Calculated properties

## diamond (carbon), S substitutional next to a C interstitial, charge +1, spin 1/2, about C1 symmetry, nucleus: C with 3 C at 1.33 to 1.47 Å and 1 S at 1.73 Å, part of the defect, 1.33 Å from the atom with the most spin
DD-PBE0 on HSE06 geometries results
isotropic ¹³C hyperfine coupling constant: -25.1 MHz
b(¹³C) (where A∥ = a + 2b): -2.65 MHz
Voronoi spin population of the atom: 0.003 electrons

## 4H-silicon carbide in P6_3mc, no. 186, Mg substitutional on Si next to a F interstitial, 4H polytype, charge +1, spin 1, on the quasi-cubic site of Si, about Cs symmetry, nucleus: C with 3 Si at 1.83 to 1.85 Å and 1 Mg at 2.03 Å, 3.59 Å from the atom with the most spin
DD-PBE0 on HSE06 geometries results
isotropic ¹³C hyperfine coupling constant: 9.10 MHz
b(¹³C) (where A∥ = a + 2b): 11.3 MHz
Voronoi spin population of the atom: 0.230 electrons